{"compound": "ThCu2Si2", "space_group": "I4/mmm", "system": "(100) surface, 4.1 Å film", "method": "r2SCAN+D3(BJ)-ATM", "WF [eV]": 3.99}
{"compound": "MnP-type PtSi", "system": "(010) slab, 9.0 Å film", "method": "RPBE", "WF [eV]": 4.89, "experimental value": "PtSi (Pnma): work function = 4.97 eV"}
{"compound": "lonsdaleite Ge", "system": "(0001) slab, 13.4 Å film, hydrogen-capped", "method": "PBE", "WF [eV]": 4.31}
{"compound": "Ge₂SSe", "system": "Al atom occupying a Ge lattice site (next to 2 S and 1 Se) in a sheet, 12.5% Al", "method": "PBE", "remark": "doubtful", "WF [eV]": 3.30}
{"compound": "TiRuO₄", "space_group": "Cmmm, No. 65", "system": "(010) slab, 6.6 Å film", "method": "PBEsol", "remark": "doubtful", "WF [eV]": 5.59}
{"compound": "CuO", "space_group": "P4₂/mmc, No. 131", "system": "(101) slab, 7.6 Å film", "method": "PBE", "WF [eV]": 5.45, "experimental value": "CuO (C2/c): work function = 5.34 eV (photoelectric threshold of semiconductor, surface possibly not fully clean)"}
{"compound": "TiAl₄", "space_group": "R3̄m, No. 166", "system": "(112̄0) slab, 4.4 Å film", "method": "r²SCAN", "WF [eV]": 4.00}
{"compound": "CoPtGeSi", "space_group": "P2₁, No. 4", "system": "(100) slab, 9.6 Å film", "method": "PBEsol", "WF [eV]": 4.71}
{"compound": "C", "space_group": "R3̄m, No. 166", "system": "atomically thin sheet, 3 layers", "method": "HSE06", "remark": "doubtful", "WF [eV]": 4.33, "experimental value": "C (graphene): work function = 4.56 eV (monolayer, one layer, transferred onto Al2O3/Al foil, KPFM)"}
{"compound": "rutile MoO₂", "space_group": "P4₂/mnm, No. 136", "system": "(001) slab, 4.0 Å film", "method": "rVV10", "WF [eV]": 3.68, "experimental value": "MoO2 (P21/c): work function = 5.9 eV (photoemission spectroscopy)"}
{"compound": "D023-ZrGa3", "space_group": "I4/mmm", "system": "(100) surface, 10.0 Å film", "method": "PBE", "WF [eV]": 4.00}
{"compound": "CoNiGeSi", "system": "(001) film, about 9 Å thick (on the ordered crystal's own axes), with Ir for the outermost Co", "method": "PBE", "WF [eV]": 4.55}
{"compound": "ZrNb₃C₄", "space_group": "R3̄m, No. 166", "system": "(112̄0) slab, 6.4 Å film", "method": "PBE", "WF [eV]": 3.80}
{"compound": "CoTe2", "space_group": "P-3m1", "system": "sheet, 2 layers", "method": "rev-vdW-DF2", "WF [eV]": 5.04}
{"compound": "Li3Ag2", "space_group": "P4/mmm", "system": "(110) surface, 6.7 Å film", "method": "r²SCAN", "WF [eV]": 3.48}
{"compound": "PdPb₂", "space_group": "I4/mcm, No. 140", "system": "(101) slab, 6.7 Å film", "method": "r²SCAN", "WF [eV]": 3.98}
{"compound": "TaWS4", "system": "sheet", "method": "PBEsol", "WF [eV]": 5.92}
{"compound": "TlIn", "space_group": "R-3m", "system": "(11-20) surface, 10.4 Å film", "method": "revPBE", "WF [eV]": 3.17}
{"compound": "TiAs", "space_group": "P6₃/mmc, No. 194", "system": "(112̄0) slab, 9.0 Å film", "method": "PBE", "WF [eV]": 4.22}
{"compound": "Pt₃Se₄Te₂", "space_group": "P3m1, No. 156", "system": "atomically thin sheet, 2 layers", "method": "LDA", "remark": "doubtful", "WF [eV]": 5.42}
{"compound": "Fe₃Sn", "space_group": "P6₃/mmc, No. 194", "system": "(0001) slab, 4.3 Å film", "method": "PBEsol", "WF [eV]": 4.60}
{"compound": "Mo₂ReS₅Se", "space_group": "Cm, No. 8", "system": "atomically thin sheet, 1 layer", "method": "PBE+D3(BJ)", "remark": "doubtful", "WF [eV]": 4.40}
{"compound": "Ta₂N", "space_group": "I4₁/amd, No. 141", "system": "(110) slab, 6.2 Å film", "method": "LDA", "WF [eV]": 3.50}
{"compound": "Zr₂Ti₂Te₅Se₃", "system": "atomically thin sheet", "method": "PBEsol", "remark": "doubtful", "WF [eV]": 4.97}
{"compound": "HfTiSi₂", "space_group": "P2₁/m, No. 11", "system": "(010) slab, 7.4 Å film", "method": "PBE", "WF [eV]": 3.74}
{"compound": "RuNiAl₄", "space_group": "R3̄m, No. 166", "system": "(112̄0) slab, 8.1 Å film", "method": "LDA", "WF [eV]": 4.69}
{"compound": "Fe", "system": "(110) film, about 8 Å thick, with Ru for the outermost Fe", "method": "PBE", "WF [eV]": 5.21}
{"compound": "In₃Te₄", "space_group": "R3̄m, No. 166", "system": "atomically thin sheet, 1 layer", "method": "PBE+D3", "WF [eV]": 4.91}
{"compound": "rock-salt YBi", "space_group": "Fm3̄m, No. 225", "system": "(001) slab, 19.0 Å film", "method": "PBE", "WF [eV]": 4.05}
{"compound": "Au2AgPd", "space_group": "P-6m2", "system": "(11-20) surface, 4.3 Å film", "method": "r²SCAN", "WF [eV]": 4.97}
{"compound": "Rb₂Pd₃Se₄", "space_group": "Fddd, No. 70", "system": "(010) slab, 8.3 Å film", "method": "PBE", "WF [eV]": 4.28}
{"compound": "CeFeCoGe2", "space_group": "I-4m2", "system": "(100) surface, 4.0 Å film", "method": "PBEsol", "remark": "doubtful", "WF [eV]": 4.32}